Simulation summary

Within r2SCAN, CaYPd₈B₂ in P6/mmm is found to have a shear modulus of 55 GPa and a Young's modulus of 147 GPa.

Mo₃Pd₁₃ in Amm2 was studied in r2SCAN, where its shear modulus equals 81 GPa and its Young's modulus equals 215 GPa.

Within r²SCAN+rVV10, arsenopyrite-type FeAsTe is found to have a shear modulus of 102 GPa and a Young's modulus of 240 GPa.

Na₅InS₄ in P2₁/m was studied in r2SCAN, where its shear modulus equals 12 GPa and its Young's modulus equals 30 GPa.

KLi₆TaO₆ in R3̄m was studied in r²SCAN+rVV10, where its shear modulus equals 55 GPa and its Young's modulus equals 140 GPa.

GaAlP2 in P-4m2 was studied in r²SCAN+rVV10, where its shear modulus equals 54 GPa and its Young's modulus equals 135 GPa.

CCl₂F₂ in Fdd2 was studied in r²SCAN+rVV10, where its shear modulus equals 3 GPa and its Young's modulus equals 9 GPa.

CaFeP₂O₇ in P1̄ was studied in r²SCAN+U, where its shear modulus equals 38 GPa and its Young's modulus equals 98 GPa.

Gd₃YO₆ in R3̄ was studied in r2SCAN, where its shear modulus equals 59 GPa and its Young's modulus equals 155 GPa.

MgRuSb in F4̄3m was studied in r²SCAN+rVV10, where its shear modulus equals 36 GPa and its Young's modulus equals 98 GPa.

Ca₂CoRu₃B₄ in C2 was studied in r2SCAN, where its shear modulus equals 47 GPa and its Young's modulus equals 129 GPa.

CsGaP in C2/m was studied in r2SCAN, where its shear modulus equals 9 GPa and its Young's modulus equals 23 GPa.

Within r2SCAN, SrHfO3 in Pnma is found to have a shear modulus of 97 GPa and a Young's modulus of 243 GPa. Measurements on it find a shear modulus of 87.9 GPa (orthorhombic perovskite, ceramic, 298 K, 91% dense, ultrasonic pulse-echo) and a Young's modulus of 220 GPa (orthorhombic perovskite, ceramic, 298 K, 91% dense, ultrasonic pulse-echo).

La2Fe2Co15 in R-3m was studied in r2SCAN, where its shear modulus equals 47 GPa and its Young's modulus equals 127 GPa.

Within r2SCAN, C16 Zr₂Rh is found to have a shear modulus of 10 GPa and a Young's modulus of 28 GPa.

Within r2SCAN, Ruddlesden-Popper Ba₂SnO₄ in I4/mmm is found to have a shear modulus of 56 GPa and a Young's modulus of 144 GPa.